Simulation summary

| formula | space group | case | method | remark | result |
|---|---|---|---|---|---|
| Al₂Pt₂Co | Imm2 | - | GGA-PBE | - | electronic density of states near the Fermi level (within about 0.2 eV) 0.653 states/eV per atom |
| BiPb | P4/mmm | (110)-oriented surface, 10.0 Å film | r²SCAN | doubtful: the k-mesh, or the interpolation on it, may be too coarse | electronic density of states near the Fermi level (within about 0.2 eV) 0.608 states/eV per atom |
| ZnSiSb2 | R3m | (11-20) surface, 6.4 Å film | GGA-PBEsol | - | electronic density of states near the Fermi level (within about 0.2 eV) 0.509 states/eV per atom |
| Ag₃Ni | - | (111) slab, about 9 Å thick, with Cu for the outermost Ag | LDA (VWN) | doubtful | electronic density of states near the Fermi level (within about 0.2 eV) 0.575 states/eV per atom |
| Fe2Co3 | I4/mmm | (001) surface, 14.2 Å film | GGA-PBEsol | - | electronic density of states near the Fermi level (within about 0.2 eV) 0.704 states/eV per atom; spin polarisation of the electronic states near the Fermi level -58.39 %; highest spin moment of any atom 2.724 μ_B |
| PdTeSe | P3m1 | - | GGA-PBEsol | - | electronic density of states near the Fermi level (within about 0.2 eV) 0.429 states/eV per atom; mean Fermi velocity ⟨v_F⟩ 6.360 10⁵ m/s |
| Cs | - | (110) film, about 8 Å thick, with Rb for the outermost Cs | GGA-PBEsol | - | electronic density of states near the Fermi level (within about 0.2 eV) 1.157 states/eV per atom |
| NiIr₂ | P3̄m1 | (0001)-oriented surface, 12.8 Å film | GGA-PBE | - | electronic density of states near the Fermi level (within about 0.2 eV) 1.457 states/eV per atom; spin polarisation of the electronic states near the Fermi level -12.13 %; highest spin moment of any atom 0.469 μ_B |
| 1T-TaS₂ | P3̄m1 | - | PBE+D3(BJ) | - | electronic density of states near the Fermi level (within about 0.2 eV) 0.465 states/eV per atom; mean Fermi velocity ⟨v_F⟩ 5.600 10⁵ m/s |
| ordered MoS₀.₇₅Te₁.₂₅ | Pm | ultrathin sheet, 1 layer | PBE+D3(BJ) | - | electronic density of states near the Fermi level (within about 0.2 eV) 0.304 states/eV per atom |
| dhcp La | - | (0001)-oriented surface, 21.2 Å film | revPBE | - | electronic density of states near the Fermi level (within about 0.2 eV) 1.593 states/eV per atom |
| NbTa₂CN₂ | Amm2 | (010)-oriented surface, 4.6 Å film | GGA-PBE | - | electronic density of states near the Fermi level (within about 0.2 eV) 1.026 states/eV per atom |